Calculated properties

Calculations on a defect pair of S replacing C and interstitial H in 4H-SiC (C_k site, net magnetic moment 0 μB when the charge is +3 and 1 μB when it is +2) with r²SCAN (remark: it has rearranged away from the named sites; one charge is never the lowest (negative U); the pair isn't bound at some charges) yield a configuration-coordinate difference ΔQ between the q = +3 and q = +2 equilibrium geometries of 1.78 amu^½ Å and a largest atomic displacement between the +3 and +2 charge states of 1.08 Å.
With r²SCAN, we obtain for a defect pair of a Hf vacancy defect and interstitial H in monoclinic HfO<sub>2</sub> (spin-polarized, total moment 1 μB at charge state -2 and 0 μB at charge state -3) (remark: one charge is never the lowest (negative U)) a configuration-coordinate difference ΔQ between the q = -2 and q = -3 equilibrium geometries of 3.53 amu^½ Å and a largest atomic displacement between the -2 and -3 charge states of 0.59 Å.